Calculations on the etch step *Ga + *PH2 + HCl(g) → *Ga-Cl + PH3(g) (HCl turning PH2 into PH3; once the site has reacted with 2 HCl) on clean GaP(110) (1.25 nm² cell) with r2SCAN+rVV10 (remark: not checked against measurements; a better way to the gas may need less; a lower path may exist; the saddle may be that of another motion) yield an overall activation energy with desorption included, taken as the largest climb from any state to a later one of 1.09 eV. With r2SCAN+rVV10 on rescaled rev-vdW-DF2 geometries, we obtain for S penetration into Nb(110) (1.6 S atoms/nm², from its most stable site up to 2.15 Å deep to that 2.15 to 4.3 Å deep) (remark: not checked against measurements; a host atom moved far off its site) a zero-point-exclusive overall barrier height of 2.00 eV.